When NaIrSeS (Cm) is calculated with DFT-LDA (remark: doubtful: it includes the strain energy of another functional's geometry), the mixing energy relative to NaIrS₂ and NaIrSe₂ in the R-3m structure is 9.538 meV atom⁻¹. We ran r2SCAN+SOC on Ir₃Na₃S₅Se (Cm) and found that its mixing energy relative to NaIrS₂ and NaIrSe₂ in the R-3m structure is 6.161 meV atom⁻¹.